## SiO2 (amorphous), reaction Si-O + H2S → Si-SH + H-O of one molecule with one Si-O bond, at one 1.64 Å bond picked for a low transition state, with the attacked Si bonded to 4 O, and the leaving O to 2 Si at an angle of 128° to the bond, with the molecule beside it, before it reacts
r2SCAN+rVV10 results
remark: a learned potential made the glass
attacked-Si Bader charge: 3.26 e
Bader charge of the leaving oxygen: -1.63 e
Bader charge on the S atom of the molecule: 0.05 e
net Bader charge on the transferring H: -0.02 e

## ruthenium (10-15) surface with adsorbed NO, 1.35 nm² cell
optB88-vdW//rev-vdW-DF2 results
adsorption energy per adsorbate averaged over the adlayer, 11.8 per square nanometre, negative if bound: -2.61 eV
adsorption energy per adsorbate averaged over the adlayer, 13.3 per square nanometre, negative if bound: -2.45 eV
adsorption energy per adsorbate averaged over the adlayer, 14.8 per square nanometre, negative if bound: -2.31 eV
adsorption energy per adsorbate averaged over the adlayer, 17.7 per square nanometre, negative if bound: -1.88 eV

## β-Si3N4(0001) with 6.0 NH2/nm² and 6.0 NH/nm², band of the bend of CH bonded to two C and Hf (mixed with the C-C stretch of CH bonded to two C and Hf; the 2nd highest in wavenumber of 5 such; 2 modes per cell) at the reacting site after the step N-H* + HfCp(NMe2)3 → N-Hf(C5H5)(NMe2)2* + HNMe2, 1.5 nm² cell
PBEsol results
remark: not checked against measurements; the product may have lower forms; rough, from few k-points
integrated IR absorption intensity per cell, summed over both in-plane polarisations: 6.3 km/mol

## amorphous Ga2O3, Ga atom (bonded to 6 O at 1.90 to 2.14 Å), defect-free, quenched sample 4
r²SCAN results
remark: such values missed their lab check; a learned potential made the glass
gallium-71 quadrupolar coupling C_Q: -15.2 MHz
electric field gradient asymmetry parameter: 0.74

## amorphous InGaZnO4 quenched at 270 K/ps, O atom (neighbours Ga at 1.87 Å (which has 4 O), Ga at 1.94 Å (5 O), Zn at 1.99 Å (6 O), Ga at 2.17 Å (4 O); 2.43 Å from the defect) at interstitial H (charge -1; as H on metal; nearest metals Ga at 1.6 Å, Ga at 2.2 Å, In at 2.2 Å, Ga at 2.8 Å and Zn at 3.0 Å)
HSE06 on r2SCAN geometries results
remark: such values missed their lab check; a learned potential made the glass; usually not the lowest form at this charge
¹⁷O NMR quadrupolar coupling parameter C_Q: -3.35 MHz
electric field gradient asymmetry parameter: 0.82

## HF* → F* + H* on Ir(111)
r2SCAN+rVV10//rev-vdW-DF2 results
remark: not checked against measurements
reaction energy E_rxn, non-interacting separate adsorbates: -0.24 eV

## clean (100) surface of TiN, inhibitor layer of diethyl disulfide (bound by Et2S2 → 2 C2H5S*), 1.78 nm² cell
r2SCAN+rVV10 results
remark: this method missed its lab check on layers' densities and losses; its electronic state is in doubt
reaction energy per added molecule from 2.2 to 2.8 per nm²: -2.45 eV
reaction energy per added molecule from 2.8 to 3.4 per nm²: -0.62 eV

## copper (111) surface with adsorbed OH, 0.9 nm² cell
rev-vdW-DF2 results
remark: at best metastable in rev-vdW-DF2
work function Φ at 11.1 nm⁻²: 5.46 eV
mean atoms-in-molecules (Bader) net charge per adsorbate at 11.1 per square nanometre: -0.53 e

## bare α-Al2O3(0001), ordered monolayer of the carboxylic acid C13H10O2 (R-COOH → RCOO* + H*, R = biphenyl-4-yl, H* on a surface anion), 3.41 molecules per nm², 2 per cell
rev-vdW-DF2 results
remark: this kind of calculation missed its lab check; such tilts were far too large
avg. tail tilt vs. surface normal: 34.5 °

## unmodified tungsten (110), ordered monolayer of the phosphonic acid C12H27O3P (R-PO(OH)2 → RPO3* + H2, R = dodecyl), 3.54 molecules per nm², 1 per cell
rev-vdW-DF2 results
n(gauche) for the tail bonds: 0 per cell
avg. no. of bonds to substrate: 3 per molecule
average O–W bond length (molecule–surface): 2.07 angstrom

## gas-phase reaction La(OMe)3 → La(OMe)2 + OMe
PBE0-D3(BJ) results
remark: not checked against measurements
bond dissociation enthalpy at 298 K: 424.0 kJ/mol
reaction entropy change at 298 K, 1 bar: 143 J/(mol K)

## layered hexagonal GaN doped with 8.33 cat% La, held flat, clamped to the wurtzite phase's (0001) plane at -3% biaxial strain, one quasi-random Ga44La4N48 cell
HSE06 on r2SCAN+rVV10 geometries results
remark: this method missed its lab check
calculated bandgap energy (counting any defect levels): 2.17 eV

## freestanding (001)-oriented ZrO2 thin film 6 cation layers thick, cut from the ferroelectric orthorhombic Pca2_1 phase, polar axis c, with 1 NH3 taken up on each face per 27 Å² cell, faces named by its polarization as cut
r2SCAN+rVV10 results
remark: not checked against measurements; the film left that phase as it relaxed, and what it became depends on the search
cation Bader charge averaged over cation layer 1 (layer 1 at the positive polar face): 2.59 e
cation Bader charge averaged over cation layer 2 (layer 1 at the positive polar face): 2.66 e
cation Bader charge averaged over cation layer 3 (layer 1 at the positive polar face): 2.67 e
cation Bader charge averaged over cation layer 4 (layer 1 at the positive polar face): 2.67 e
cation Bader charge averaged over cation layer 5 (layer 1 at the positive polar face): 2.66 e
cation Bader charge averaged over cation layer 6 (layer 1 at the positive polar face): 2.59 e

## V_S near the interface of amorphous HfO2 deposited on monolayer MoS2, 1.5 Å into the monolayer MoS2 from interface 2, at a site bonded to 3 Mo, Fermi level at the VBM of monolayer MoS2, against orthorhombic S8
HISS results
remark: one site in one model; a broken-symmetry spin state; not checked against measurements
E_form(q = -1): 4.36 eV

## amorphous HfO2 with 6.7×10¹⁴ OH/cm², reaction [C5H9O2]* + Hf(NMe2)4 → NMe2* + [C5H9O2]Hf(NMe2)3* (Hf(NMe2)4 = tetrakis(dimethylamido)hafnium) at a full inhibitor layer of pivalic acid (bound by tBuCOOH + OH* → C5H9O2* + H2O; 3.3 per nm²), 1.19 nm² cell
optB88-vdW//r2SCAN+rVV10 results
remark: not checked against measurements; a chelated product may be lower; a product has no bond to the surface, and might desorb; one patch of a glass that a learned potential made
reaction energy with the products still adsorbed, referenced to the separated reactants: 0.04 eV

## gaseous Ta(OEt)4, name: tetraethoxotantalum
ωB97M-V//ωB97X-D3(BJ) results
Ta 5d character of the orbital vacated on vertical ionization: 60 %
Ta 6s character of the orbital vacated on vertical ionization: 22 %
O 2p character of the orbital vacated on vertical ionization: 13 %
r_rms of the orbital vacated on vertical ionisation: 1.6 angstrom

## cubic diamond (C), substitutional Al dopant, net spin 1 μB at charge 0 and 0 μB at charge -1
r²SCAN results
remark: such energies were too low in their lab check
vertical transition energy for radiative electron capture, initial charge state 0: 3.69 eV
vertical photoionization energy for electron emission from charge state -1: 3.83 eV
photon energy of vertical emission on hole capture at charge -1, if radiative: 0.53 eV
vertical hole photoionization energy of the defect in charge state 0: 0.67 eV

## gaseous PO2H, name: hydridodioxophosphorus
binary-encounter-Bethe (BEB) theory on Hartree-Fock orbitals with an ωB97M-V threshold results
remark: not checked against measurements
Maxwell-averaged electron ionisation rate coefficient ⟨σv⟩ at Te = 2 eV: 2.7e-17 m³/s
Maxwell-averaged electron ionisation rate coefficient ⟨σv⟩ at Te = 3 eV: 3.8e-16 m³/s
Maxwell-averaged electron ionisation rate coefficient ⟨σv⟩ at Te = 5 eV: 3.8e-15 m³/s
Maxwell-averaged electron ionisation rate coefficient ⟨σv⟩ at Te = 10 eV: 2.7e-14 m³/s

## gaseous ZnH(vinyl), name: hydrido(vinyl)zinc
binary-encounter-Bethe (BEB) theory on Hartree-Fock orbitals with an ωB97M-V threshold results
remark: not checked against measurements
electron-impact TICS at 70 eV: 8.05 Å²
electron-impact TICS at 100 eV: 7.88 Å²
electron-impact TICS at 200 eV: 6.48 Å²
electron-impact TICS at 500 eV: 4.07 Å²
electron-impact TICS at 1000 eV: 2.58 Å²

## 4H-polytype SiC, (000-1) surface with bilayer steps, remaining dangling bonds terminated by H, reaction Br* + H* → HBr(g) (recombinative desorption) at an atom of a step's edge and a top atom bonded to it (Si-Br and C-H), 2.62 nm² cell
transition-state theory on RPBE//r2SCAN+rVV10 results
remark: r2SCAN+rVV10 missed its lab check on barriers; the products lie above the transition state; the saddle may be that of another motion
log k (base 10, s⁻¹), 1100 °C: 3.2
log k (base 10, s⁻¹), 1350 °C: 5.0
log k (base 10, s⁻¹), 1600 °C: 6.4

## orthorhombic RhSi in Pnma, No. 62, substitutional W impurity at the Si site
r2SCAN + defect scattering theory results
remark: not checked against measurements; only the initial slope, as a whole at.% may add far less; may not be converged with the cell's size
orientationally averaged specific residual resistivity (dilute limit): 154 μΩ cm per at.%
a-axis residual resistivity per atomic percent in the dilute limit: 319 μΩ cm per at.%
b-axis residual resistivity per atomic percent in the dilute limit: 40.6 μΩ cm per at.%
c-axis residual resistivity per atomic percent in the dilute limit: 102 μΩ cm per at.%

## Cl on O's site in amorphous In-Zn oxide (In:Zn = 2:1), mean over sites, Fermi level at the conduction band minimum, against ½Cl2 and ½O2
HSE06 (relaxed in HSE06) results
remark: a learned potential made the glass; not checked against measurements; the sites that gave a value needn't be typical; some sites trap no further electrons; some of its traps are shallow in r2SCAN, and may ionise in a larger cell
E_form, charge state -1: 2.98 eV

## gaseous Ru(C6H6)(tmm), 10 Pa in 100 Pa of N2, tmm: trimethylenemethane
unimolecular rate theory on ωB97M-V//PBE0-D3(BJ) results
remark: this method missed its lab check on main-group rates; unsure, as CCSD(T) disagrees
decadic logarithm of the maximum total rate coefficient for single-step unimolecular decomposition in s⁻¹ at 100 °C: -20.0
decadic logarithm of the maximum total rate coefficient for single-step unimolecular decomposition in s⁻¹ at 200 °C: -11.8
decadic logarithm of the maximum total rate coefficient for single-step unimolecular decomposition in s⁻¹ at 300 °C: -6.5
decadic logarithm of the maximum total rate coefficient for single-step unimolecular decomposition in s⁻¹ at 400 °C: -2.8
temperature at which the upper bound on the total single-step unimolecular decomposition rate constant reaches 0.01 s⁻¹: 425 °C

## bare Mo(110) slab, reaction MoO2(acac)2 → MoO(acac)2* + O* (MoO2(acac)2 = bis(acetylacetonato)dioxomolybdenum) at a full inhibitor layer of acetic acid (bound by AcOH → C2H3O* + O* + ½ H2; 3.9 per nm²), 1.54 nm² cell
optB88-vdW//r2SCAN+rVV10 results
remark: not checked against measurements; other bonds change too
reaction energy with the products still adsorbed, referenced to the separated reactants: -3.10 eV